Computed values

At the BEEF-vdW level, Sr2BiCl (R-3m) shows a lowest optical-branch frequency at the BZ center (negative for an imaginary mode) of 47.26 cm^-1.
At the r2SCAN meta-GGA level, Nb5Ag (Cmmm, no. 65) (-1.5% [100] uniaxial strain) shows a lowest optical-branch frequency at the BZ center (negative for an imaginary mode) of 100.3 cm^-1.
According to PET-OMat-S+D3(BJ) (machine-learned potential), Ga2Al5P7 (R3m) has a lowest optical-branch frequency at the BZ center (negative for an imaginary mode) of 50.10 cm^-1, an isotropic average of the lattice thermal conductivity tensor at 300 K of 45.79 W/m-K, a κL perpendicular to c at 300 K of 53.85 W/m-K, a lattice contribution to the c-axis thermal conductivity at 300 K of 29.67 W/m-K and a mean phonon thermal conductivity κph at 300 K, excluding phonon-isotope scattering of 46.71 W/m-K.
According to PET-MAD-S 1.6 (machine-learned potential), MgScCuZn (F-43m, no. 216) has a lowest optical-branch frequency at the BZ center (negative for an imaginary mode) of 97.48 cm^-1.
According to SevenNet-l3i5 (machine-learned potential), AgAl (P213) has a lowest optical-branch frequency at the BZ center (negative for an imaginary mode) of 62.83 cm^-1.
At the vdW-DF3-opt1 level, CdI2-type PtO2 shows a lowest optical-branch frequency at the BZ center (negative for an imaginary mode) of 503.1 cm^-1.
At the GGA-PBEsol level, Al2BPAs2 (P3m1, no. 156) (at 9 gigapascals) shows a lowest optical-branch frequency at the BZ center (negative for an imaginary mode) of 43.00 cm^-1, an isotropic average of the lattice thermal conductivity tensor at 300 K of 13.24 W/m-K, a κL perpendicular to c at 300 K of 15.64 W/m-K, a lattice contribution to the c-axis thermal conductivity at 300 K of 8.427 W/m-K and a mean phonon thermal conductivity κph at 300 K, excluding phonon-isotope scattering of 13.29 W/m-K.
According to r2SCAN meta-GGA, TiPd7 (I4/mmm, no. 139) ((100)-plane biaxial strain: +2.4%, cell clamped out of plane) has a lowest optical-branch frequency at the BZ center (negative for an imaginary mode) of 85.60 cm^-1.
According to r2SCAN meta-GGA, ordered In0.25Ga0.5Al0.25Sb (I-42m, no. 121) has a lowest optical-branch frequency at the BZ center (negative for an imaginary mode) of 53.90 cm^-1.
At the r2SCAN meta-GGA level, CsKLi2ZrTe4 (P2, no. 3) (in the CsKLi2ZrSe4 lattice) shows a lowest optical-branch frequency at the BZ center (negative for an imaginary mode) of 41.44 cm^-1, an average high-frequency dielectric constant of 5.354 and a directionally averaged long-wavelength refractive index of 2.314.
At the r2SCAN meta-GGA level, PdPt2Sb2 (R-3m, no. 166) (+1% [1-100] uniaxial strain) shows a lowest optical-branch frequency at the BZ center (negative for an imaginary mode) of 65.37 cm^-1.
According to GFN1-xTB (tight binding), B3N2P (I-4m2, no. 119) has a lowest optical-branch frequency at the BZ center (negative for an imaginary mode) of 328.3 cm^-1.
At the PET-OMat-S (machine-learned potential) level, PdPtAuCu2 (Cm, no. 8) shows a lowest optical-branch frequency at the BZ center (negative for an imaginary mode) of 90.02 cm^-1.
At the GGA-PBEsol level, Hf3NbC4 (Cmmm, no. 65) shows a lowest optical-branch frequency at the BZ center (negative for an imaginary mode) of 139.3 cm^-1, a λep of 0.392 and an electron mean free path at 300 K of 9.479 nm.
According to r2SCAN meta-GGA, Au3Cu5 (Cmmm, no. 65) ((001)-plane biaxial strain: +2.4%) has a lowest optical-branch frequency at the BZ center (negative for an imaginary mode) of 65.03 cm^-1.
According to rVV10, Sn2ZrS3Se3 (P3m1, no. 156) (at 2 gigapascals) has a lowest optical-branch frequency at the BZ center (negative for an imaginary mode) of 25.23 cm^-1.
At the HSE06 hybrid DFT level, ZnPd2Cu (Fm-3m) (-0.8% biaxial strain in the (110) plane) shows a lowest optical-branch frequency at the BZ center (negative for an imaginary mode) of 154.1 cm^-1.
According to HSE06 hybrid DFT, NbRh7 (Fm-3m, no. 225) has a lowest optical-branch frequency at the BZ center (negative for an imaginary mode) of 110.3 cm^-1.
According to GGA-PBEsol, Rb4AuHCl2 (P2/m, no. 10) has a lowest optical-branch frequency at the BZ center (negative for an imaginary mode) of 29.88 cm^-1, an average high-frequency dielectric constant of 2.890 and a directionally averaged long-wavelength refractive index of 1.700.
At the HSE06 hybrid DFT level, ordered In0.5Al0.5P (I-42d, no. 122) ((001)-plane biaxial strain: -1.5%) shows a lowest optical-branch frequency at the BZ center (negative for an imaginary mode) of 85.25 cm^-1.
According to GGA-PBEsol, Na4TlI5 (Immm, no. 71) has a lowest optical-branch frequency at the BZ center (negative for an imaginary mode) of 24.04 cm^-1, an average high-frequency dielectric constant of 4.082 and a directionally averaged long-wavelength refractive index of 2.020.
At the DFT-LDA level, ordered Si0.125Ge0.875 (P-4m2, no. 115) shows a lowest optical-branch frequency at the BZ center (negative for an imaginary mode) of 68.69 cm^-1.
At the SOGGA level, LaIrGa3 (I4mm, no. 107) (in the LaNiGa3 lattice) shows a lowest optical-branch frequency at the BZ center (negative for an imaginary mode) of 61.75 cm^-1.
According to PET-OMAD-S (machine-learned potential), CaAg2SeTe (P3m1, no. 156) has a lowest optical-branch frequency at the BZ center (negative for an imaginary mode) of 52.97 cm^-1.